Computed values

optB88-vdW//r2SCAN+rVV10 gives the reaction N-H* + Hf(OiPr)4 → N-Hf(OiPr)3* + iPrOH (Hf(OiPr)4 = tetraisopropoxohafnium) on (0001) surface of β-Si<sub>3</sub>N<sub>4</sub> with 6.0 OH and 6.0 NH groups per square nanometre (A = 1.50 nm² per cell) (remark: r2SCAN+rVV10 missed its lab check on barriers; a lower path may exist; the slab has a lower form) an energy barrier with respect to the adsorbed state of 1.16 eV and an E<sub>TS</sub> relative to the separated reactants of -0.71 eV.
r2SCAN+rVV10 predicts that the reaction GeH2(g) → GeH2* (addition to dangling bonds; the Ge atom bridges the two sites) at two bonded surface atoms (bare Ge and bare Ge) on otherwise H-saturated Ge(110) (A = 1.36 nm² per surface cell) (remark: this method missed its lab check on barriers; no saddle was found) has an activation energy from the start of the reaction path of 0.00 eV.
rev-vdW-DF2//r2SCAN+rVV10 gives the reaction PH3(g) → PH2* + H* (dissociative adsorption) at the two atoms of one dimer (bare Ge and bare Ge) on Si (001) (clean, 2x1, top 3 layers Ge) (A = 2.36 nm² per surface cell) (remark: r2SCAN+rVV10 missed its lab check on barriers) an activation energy with respect to the adsorbed reactant of 0.97 eV, an E<sub>TS</sub> relative to separated reactants of 0.13 eV and a reverse activation energy of 1.30 eV.
rev-vdW-DF2//r2SCAN+rVV10 gives the reaction BH3(g) → BH2* + H* (dissociative adsorption) at the two atoms of one dimer (bare Si and bare Si) on clean Si0.25Ge0.75(001)-2×1, strained to the lattice of Si (−3.0%) (2.36 nm² cell) (remark: r2SCAN+rVV10 missed its lab check on barriers; one random arrangement of the alloy) an activation energy with respect to the adsorbed reactant of 0.08 eV, an E<sub>TS</sub> relative to separated reactants of -1.75 eV and a reverse activation energy of 0.04 eV.
rev-vdW-DF2//r2SCAN+rVV10 gives the reaction SiH4(g) + H* → SiH3* + H2(g) (exchange with a surface group; the molecule's Si atom gives one of its own H atoms to the leaving group, and takes the surface's) at a surface Si atom on H-terminated Si<sub>0.75</sub>Ge<sub>0.25</sub>(001)-(2×1) at the in-plane lattice parameter of Si (−1.0% strain) (A = 2.36 nm² per surface cell) (remark: not checked against measurements; one random arrangement of the alloy) an activation energy with respect to the adsorbed reactant of 2.24 eV, an E<sub>TS</sub> relative to separated reactants of 2.05 eV, a reverse barrier from the adsorbed products of 2.29 eV and an overall reaction barrier, maximum energy rise from any state to a subsequent state, including product desorption of 2.24 eV.
rev-vdW-DF2//r2SCAN+rVV10 predicts that the etch step (*Ge)(*Si)(*SiH)SiF + HF(g) + H2O(g) → (*Ge)(*SiH)SiF2 + *SiH + H2O(g) (HF breaking the Si-Si back bond, with H2O as the proton's relay; Ge in place of one of the site's Si neighbours) on Si(100)-(2×1), with one H on each dimer atom (1.18 nm² cell) (remark: r2SCAN+rVV10 missed its lab check on barriers; a higher saddle may lie on the way; the saddle covers only a later part of the step) has a reaction barrier with respect to the adsorbed reactant of 1.18 eV and a transition state energy with respect to the separated reactants of 0.39 eV.
rev-vdW-DF2//r2SCAN+rVV10 gives the reaction IMe → C5H8N2* (in which its C bonds to the surface's N; IMe = 1,3-dimethylimidazol-2-ylidene) on bare TiN(100) surface (A = 1.16 nm² per cell) (remark: r2SCAN+rVV10 missed its lab check on barriers) an energy barrier with respect to the adsorbed state of 0.85 eV and an E<sub>TS</sub> relative to the separated reactants of -0.56 eV.
r2SCAN+rVV10 gives the reaction C4H11OSi* + H2O → SiMe3(OMe) + OH* at a full inhibitor layer of methoxytrimethylsilane (bound by SiMe3(OMe) → SiC4H11O* + ½ H2; 2.7 per nm²) on bare (110) face of tungsten (A = 1.48 nm² per cell) (remark: this method missed its lab check on layers' densities and losses; some of the layer's molecules broke further as it was packed) an energy barrier with respect to the adsorbed state of 0.65 eV, an E<sub>TS</sub> relative to the separated reactants of 0.15 eV, a reaction energy from the separated reactants to the adsorbed products of -1.02 eV, a net reaction energy with reactants and products at infinite separation of -0.44 eV and a byproduct desorption energy, E<sub>des</sub> of 0.58 eV.
HSE06-D3(BJ)//r2SCAN+rVV10 predicts that the reaction SiH2Cl2(g) → SiH2Cl* + Cl* (dissociative adsorption; SiH2Cl goes to the Ge atom and Cl to the Sn atom) at the two atoms of one dimer (bare Ge and bare Sn) on H-terminated Ge(001)-(2×1) except at the reaction site (A = 2.56 nm² per surface cell) (remark: r2SCAN+rVV10 missed its lab check on barriers; a barrierless path may exist) has an activation energy with respect to the adsorbed reactant of 0.65 eV, an E<sub>TS</sub> relative to separated reactants of 0.03 eV, a reverse activation energy of 1.64 eV and an energetic span of the reaction path (largest rise from any state to a later one) of 0.65 eV.
ωB97M-V//r2SCAN+rVV10 gives the ligand transfer F* + SiCl(CH3)3 → Cl* + SiF(CH3)3, which hands Cl to a top Zn atom (originally bonded to 4 F and 1 O) on fluorinated w-ZnO(10-10) (11.9 F/nm²) (surface area of 1.34 nm² per cell) (remark: r2SCAN+rVV10 missed its lab check on barriers; the surface is metastable, as it has a lower form) a reaction barrier with respect to the adsorbed reactant of 0.65 eV, a transition state energy with respect to the separated reactants of -0.04 eV, a reverse barrier from the adsorbed products of 1.12 eV and an overall activation energy with desorption included, taken as the largest climb from any state to a later one of 0.65 eV.
HSE06-D3(BJ)//r2SCAN+rVV10 predicts that the reaction O-H* + SiH2I2 → O-SiHI2* + H2 (first ligand exchange) on a-SiO<sub>2</sub> at a surface coverage of 4.1 OH/nm² (in-plane supercell area of 1.45 nm²) (remark: r2SCAN+rVV10 missed its lab check on barriers; a lower path may exist; one patch of a glass that a learned potential made) has a ΔE‡ relative to the adsorbed reactants of 1.46 eV, a TS energy relative to isolated reactants of 0.50 eV, a reverse barrier from the adsorbed products of 1.84 eV and an effective barrier with desorption included (largest climb from any state to a later one along the reaction path) of 1.46 eV.
optB88-vdW//r2SCAN+rVV10 gives the reaction OH* + ethanedithiol → C2H5S2* + H2O (ethanedithiol = 1,2-ethanedithiol) on a-HfO<sub>2</sub> with a surface OH coverage of 6.7 per nm² (A = 1.19 nm² per cell) (remark: r2SCAN+rVV10 missed its lab check on barriers; a lower path may exist; one patch of a glass that a learned potential made) an energy barrier with respect to the adsorbed state of 0.61 eV and an E<sub>TS</sub> relative to the separated reactants of -0.67 eV.
RPBE//r2SCAN+rVV10 gives the reaction H2O(g) + H* → OH* + H2(g) (exchange with a surface group; the molecule's H atom bonds to the surface group's H atom, and the rest of the molecule stays on the surface) at a surface Ga atom on otherwise clean GaN(11-20) (in-plane supercell area of 1.14 nm²) (remark: not checked against measurements; the barrier may be largely the molecule's release from another site) a ΔE‡ relative to the adsorbed reactants of 1.69 eV, a TS energy relative to isolated reactants of 0.60 eV and a reverse barrier from the adsorbed products of 0.82 eV.
r2SCAN+rVV10 gives the reaction O-H* + Si(nBu)(OH)3 → O-Si(nBu)(OH)2* + H2O (Si(nBu)(OH)3 = butyltrihydroxysilane) on a-Al<sub>2</sub>O<sub>3</sub> with a surface OH coverage of 7.2 per nm² (A = 1.11 nm² per cell) (remark: this method missed its lab check on barriers; a lower path may exist; one patch of a glass that a learned potential made; the saddle covers only part of the step; the slab has a lower form) an energy barrier with respect to the adsorbed state of 1.20 eV and an E<sub>TS</sub> relative to the separated reactants of -0.85 eV.
r2SCAN+rVV10 gives the reaction Ru(cymene)(chd) → C16H21Ru* + H* (by C-H scission; Ru(cymene)(chd) = (1,3-cyclohexadiene)(p-cymene)ruthenium) on bare (0001) face of ruthenium (A = 1.01 nm² per cell) (remark: this method missed its lab check on barriers; a higher saddle may lie on the way; crowded by its periodic images; the adsorbed molecule has a nearly broken bond) an energy barrier with respect to the adsorbed state of 1.00 eV.
RPBE//r2SCAN+rVV10 gives the reaction AsH3(g) → AsH2* + H* (dissociative adsorption; AsH2 goes to the Ga atom and H to the Ge atom) at the two atoms of one dimer (bare Ge and bare Ga) on clean Ge(001)-2×1 (2.56 nm² cell) (remark: r2SCAN+rVV10 missed its lab check on barriers; a higher saddle may lie on the way; the adsorbed state is at another site) an activation energy with respect to the adsorbed reactant of 0.57 eV.